Calculated properties

## YPS [Pnma], free holes
r2SCAN with spin–orbit coupling results
remark: The undoped crystal's own electrons and holes change the coefficient by 10 μV/K or more up to 10¹⁹ per cm³ at 600 K and up to 10²⁰ at 900 K, and the second set's often at heavier doping and lower temperature too. Those values, of which some even have their sign reversed, hang on the gap, and on giving electrons and holes the same relaxation time. r2SCAN usually makes a gap too narrow. HSE06 gives these bands a gap of 0.89 eV
600 K Seebeck coefficient when doped to 1e+18 carriers per cubic centimeter: -143 μV/K
600 K Seebeck coefficient when doped to 1e+19 carriers per cubic centimeter: 447 μV/K
600 K Seebeck coefficient when doped to 1e+20 carriers per cubic centimeter: 305 μV/K
600 K Seebeck coefficient when doped to 1e+21 carriers per cubic centimeter: 133 μV/K

## CsNaTiO<sub>3</sub> [Cmcm], conduction-band electrons
HSE06 with spin–orbit coupling results
600 K Seebeck coefficient when doped to 1e+18 carriers per cubic centimeter: -679 μV/K
600 K Seebeck coefficient when doped to 1e+19 carriers per cubic centimeter: -481 μV/K
600 K Seebeck coefficient when doped to 1e+20 carriers per cubic centimeter: -288 μV/K
600 K Seebeck coefficient when doped to 1e+21 carriers per cubic centimeter: -120 μV/K

## MgPtF<sub>6</sub> [R-3], conduction-band electrons
HSE06 with spin–orbit coupling results
600 K Seebeck coefficient when doped to 1e+18 carriers per cubic centimeter: -826 μV/K
600 K Seebeck coefficient when doped to 1e+19 carriers per cubic centimeter: -628 μV/K
600 K Seebeck coefficient when doped to 1e+20 carriers per cubic centimeter: -429 μV/K
600 K Seebeck coefficient when doped to 1e+21 carriers per cubic centimeter: -232 μV/K

## YGaO<sub>3</sub> [C2/c], free holes
HSE06 with spin–orbit coupling results
600 K Seebeck coefficient when doped to 1e+18 carriers per cubic centimeter: 709 μV/K
600 K Seebeck coefficient when doped to 1e+19 carriers per cubic centimeter: 511 μV/K
600 K Seebeck coefficient when doped to 1e+20 carriers per cubic centimeter: 314 μV/K
600 K Seebeck coefficient when doped to 1e+21 carriers per cubic centimeter: 128 μV/K

## BaTe<sub>2</sub> [I4/mcm], conduction-band electrons
HSE06 with spin–orbit coupling results
600 K Seebeck coefficient when doped to 1e+18 carriers per cubic centimeter: -675 μV/K
600 K Seebeck coefficient when doped to 1e+19 carriers per cubic centimeter: -477 μV/K
600 K Seebeck coefficient when doped to 1e+20 carriers per cubic centimeter: -286 μV/K
600 K Seebeck coefficient when doped to 1e+21 carriers per cubic centimeter: -130 μV/K

## gamma-Y<sub>2</sub>Si<sub>2</sub>O<sub>7</sub> [P2<sub>1</sub>/c], conduction-band electrons
HSE06 with spin–orbit coupling results
600 K Seebeck coefficient when doped to 1e+18 carriers per cubic centimeter: -499 μV/K
600 K Seebeck coefficient when doped to 1e+19 carriers per cubic centimeter: -303 μV/K
600 K Seebeck coefficient when doped to 1e+20 carriers per cubic centimeter: -129 μV/K
600 K Seebeck coefficient when doped to 1e+21 carriers per cubic centimeter: -41 μV/K

## AsPO<sub>5</sub> [P2<sub>1</sub>2<sub>1</sub>2<sub>1</sub>], conduction-band electrons
r2SCAN with spin–orbit coupling results
600 K Seebeck coefficient when doped to 1e+18 carriers per cubic centimeter: -500 μV/K
600 K Seebeck coefficient when doped to 1e+19 carriers per cubic centimeter: -304 μV/K
600 K Seebeck coefficient when doped to 1e+20 carriers per cubic centimeter: -129 μV/K

## Ba<sub>3</sub>GeS<sub>5</sub> [Pnma], free holes
HSE06 with spin–orbit coupling results
600 K Seebeck coefficient when doped to 1e+18 carriers per cubic centimeter: 712 μV/K
600 K Seebeck coefficient when doped to 1e+19 carriers per cubic centimeter: 514 μV/K
600 K Seebeck coefficient when doped to 1e+20 carriers per cubic centimeter: 318 μV/K
600 K Seebeck coefficient when doped to 1e+21 carriers per cubic centimeter: 132 μV/K

## Mg3Si4O10(OH)2 [P-1], holes
r2SCAN with spin–orbit coupling results
remark: The holes are so heavy that they may hop rather than move in bands, which the calculation assumes
600 K Seebeck coefficient when doped to 1e+18 carriers per cubic centimeter: 839 μV/K
600 K Seebeck coefficient when doped to 1e+19 carriers per cubic centimeter: 640 μV/K
600 K Seebeck coefficient when doped to 1e+20 carriers per cubic centimeter: 442 μV/K
600 K Seebeck coefficient when doped to 1e+21 carriers per cubic centimeter: 246 μV/K

## CdZn<sub>4</sub>O<sub>5</sub> [I-4m2], conduction-band electrons
r2SCAN with spin–orbit coupling results
remark: The undoped crystal's own electrons and holes change the coefficient by 10 μV/K or more up to 10¹⁸ per cm³ at 900 K, and the second set's often at heavier doping and lower temperature too. Those values hang on the gap, and on giving electrons and holes the same relaxation time. r2SCAN usually makes a gap too narrow. HSE06 gives these bands a gap of 1.88 eV
600 K Seebeck coefficient when doped to 1e+18 carriers per cubic centimeter: -349 μV/K
600 K Seebeck coefficient when doped to 1e+19 carriers per cubic centimeter: -170 μV/K
600 K Seebeck coefficient when doped to 1e+20 carriers per cubic centimeter: -58 μV/K

## spinel Y<sub>2</sub>ZnS<sub>4</sub>, free holes
HSE06 with spin–orbit coupling results
600 K Seebeck coefficient when doped to 1e+18 carriers per cubic centimeter: 663 μV/K
600 K Seebeck coefficient when doped to 1e+19 carriers per cubic centimeter: 465 μV/K
600 K Seebeck coefficient when doped to 1e+20 carriers per cubic centimeter: 274 μV/K
600 K Seebeck coefficient when doped to 1e+21 carriers per cubic centimeter: 116 μV/K

## LaSbO<sub>4</sub> [P2<sub>1</sub>/c], free holes
r2SCAN with spin–orbit coupling results
600 K Seebeck coefficient when doped to 1e+18 carriers per cubic centimeter: 761 μV/K
600 K Seebeck coefficient when doped to 1e+19 carriers per cubic centimeter: 562 μV/K
600 K Seebeck coefficient when doped to 1e+20 carriers per cubic centimeter: 367 μV/K
600 K Seebeck coefficient when doped to 1e+21 carriers per cubic centimeter: 189 μV/K

## Y<sub>3</sub>CuO<sub>6</sub> [P-1], conduction-band electrons
HSE06 with spin–orbit coupling results
600 K Seebeck coefficient when doped to 1e+18 carriers per cubic centimeter: -710 μV/K
600 K Seebeck coefficient when doped to 1e+19 carriers per cubic centimeter: -512 μV/K
600 K Seebeck coefficient when doped to 1e+20 carriers per cubic centimeter: -314 μV/K
600 K Seebeck coefficient when doped to 1e+21 carriers per cubic centimeter: -125 μV/K

## Sc<sub>2</sub>GeO<sub>5</sub> [C2/c], free holes
HSE06 with spin–orbit coupling results
600 K Seebeck coefficient when doped to 1e+18 carriers per cubic centimeter: 754 μV/K
600 K Seebeck coefficient when doped to 1e+19 carriers per cubic centimeter: 556 μV/K
600 K Seebeck coefficient when doped to 1e+20 carriers per cubic centimeter: 357 μV/K
600 K Seebeck coefficient when doped to 1e+21 carriers per cubic centimeter: 150 μV/K

## delafossite YCuO<sub>2</sub> [R-3m], free holes
r2SCAN with spin–orbit coupling results
600 K Seebeck coefficient when doped to 1e+18 carriers per cubic centimeter: 862 μV/K
600 K Seebeck coefficient when doped to 1e+19 carriers per cubic centimeter: 664 μV/K
600 K Seebeck coefficient when doped to 1e+20 carriers per cubic centimeter: 465 μV/K
600 K Seebeck coefficient when doped to 1e+21 carriers per cubic centimeter: 266 μV/K

## Th<sub>2</sub>B<sub>2</sub>C<sub>3</sub> [Pnnm], conduction-band electrons
r2SCAN with spin–orbit coupling results
remark: The undoped crystal's own electrons and holes change the coefficient by 10 μV/K or more up to 10²¹ per cm³ at 300 K, up to 10²¹ at 600 K and up to 10²¹ at 900 K, and the second set's often at heavier doping and lower temperature too. Those values hang on the overlap, and on giving electrons and holes the same relaxation time. r2SCAN can close a real gap. HSE06 gives these bands no gap
600 K Seebeck coefficient when doped to 1e+18 carriers per cubic centimeter: -28 μV/K
600 K Seebeck coefficient when doped to 1e+19 carriers per cubic centimeter: -29 μV/K
600 K Seebeck coefficient when doped to 1e+20 carriers per cubic centimeter: -29 μV/K
600 K Seebeck coefficient when doped to 1e+21 carriers per cubic centimeter: -28 μV/K

## MgAs<sub>2</sub> [I4<sub>1</sub>22], conduction-band electrons
r2SCAN with spin–orbit coupling results
600 K Seebeck coefficient when doped to 1e+18 carriers per cubic centimeter: -385 μV/K
600 K Seebeck coefficient when doped to 1e+19 carriers per cubic centimeter: -209 μV/K
600 K Seebeck coefficient when doped to 1e+20 carriers per cubic centimeter: -138 μV/K

## C<sub>12</sub>H<sub>14</sub>O<sub>16</sub>Zn<sub>3</sub> [P-1], free holes
r2SCAN with spin–orbit coupling results
remark: The holes are so heavy that they may hop rather than move in bands, which the calculation assumes
600 K Seebeck coefficient when doped to 1e+18 carriers per cubic centimeter: 733 μV/K
600 K Seebeck coefficient when doped to 1e+19 carriers per cubic centimeter: 535 μV/K
600 K Seebeck coefficient when doped to 1e+20 carriers per cubic centimeter: 335 μV/K
600 K Seebeck coefficient when doped to 1e+21 carriers per cubic centimeter: 120 μV/K

## pyrite-type ZnSe<sub>2</sub>, free holes
HSE06 with spin–orbit coupling results
600 K Seebeck coefficient when doped to 1e+18 carriers per cubic centimeter: 630 μV/K
600 K Seebeck coefficient when doped to 1e+19 carriers per cubic centimeter: 432 μV/K
600 K Seebeck coefficient when doped to 1e+20 carriers per cubic centimeter: 238 μV/K
600 K Seebeck coefficient when doped to 1e+21 carriers per cubic centimeter: 78 μV/K

## ZnBeS<sub>2</sub> [Pmn2<sub>1</sub>], free holes
HSE06 with spin–orbit coupling results
600 K Seebeck coefficient when doped to 1e+18 carriers per cubic centimeter: 612 μV/K
600 K Seebeck coefficient when doped to 1e+19 carriers per cubic centimeter: 414 μV/K
600 K Seebeck coefficient when doped to 1e+20 carriers per cubic centimeter: 219 μV/K
600 K Seebeck coefficient when doped to 1e+21 carriers per cubic centimeter: 82 μV/K

## SrCaS<sub>6</sub> [C2], free holes
r2SCAN with spin–orbit coupling results
600 K Seebeck coefficient when doped to 1e+18 carriers per cubic centimeter: 555 μV/K
600 K Seebeck coefficient when doped to 1e+19 carriers per cubic centimeter: 358 μV/K
600 K Seebeck coefficient when doped to 1e+20 carriers per cubic centimeter: 174 μV/K
600 K Seebeck coefficient when doped to 1e+21 carriers per cubic centimeter: 54 μV/K

## CaAl<sub>2</sub>O(BO<sub>3</sub>)<sub>2</sub> [R-3c], free holes
r2SCAN with spin–orbit coupling results
remark: The holes are so heavy that they may hop rather than move in bands, which the calculation assumes
600 K Seebeck coefficient when doped to 1e+18 carriers per cubic centimeter: 850 μV/K
600 K Seebeck coefficient when doped to 1e+19 carriers per cubic centimeter: 652 μV/K
600 K Seebeck coefficient when doped to 1e+20 carriers per cubic centimeter: 453 μV/K
600 K Seebeck coefficient when doped to 1e+21 carriers per cubic centimeter: 254 μV/K

## zinc-blende GaSb [F-43m], holes
HSE06 with spin–orbit coupling results
600 K Seebeck coefficient when doped to 1e+18 carriers per cubic centimeter: 479 μV/K
600 K Seebeck coefficient when doped to 1e+19 carriers per cubic centimeter: 286 μV/K
600 K Seebeck coefficient when doped to 1e+20 carriers per cubic centimeter: 122 μV/K

## In<sub>3</sub>AlF<sub>6</sub> [Fmmm], conduction-band electrons
HSE06 with spin–orbit coupling results
600 K Seebeck coefficient when doped to 1e+18 carriers per cubic centimeter: -645 μV/K
600 K Seebeck coefficient when doped to 1e+19 carriers per cubic centimeter: -447 μV/K
600 K Seebeck coefficient when doped to 1e+20 carriers per cubic centimeter: -251 μV/K
600 K Seebeck coefficient when doped to 1e+21 carriers per cubic centimeter: -80 μV/K